Simulation summary

crystal	symmetry	system	functional	result
Al3ZnLa2	No. 166	lattice fixed to that of Sc2ZnAl3	PBEsol	lowest optical phonon at the zone centre (negative if imaginary) 128.6 cm⁻¹
Sn5Mg	No. 65	-	PET-OMat-S (machine-learned potential)	lowest optical phonon at the zone centre (negative if imaginary) 12.33 cm⁻¹
InGa3AsBi3	No. 38	lattice fixed to that of InAl3AsBi3	PBEsol	lowest optical phonon at the zone centre (negative if imaginary) 26.50 cm⁻¹
ZnCuRhMg	No. 47	-	PBEsol	lowest optical phonon at the zone centre (negative if imaginary) 150.0 cm⁻¹; electron-phonon coupling constant λ 0.208; electrons' mean free path at 300 K 15.49 nm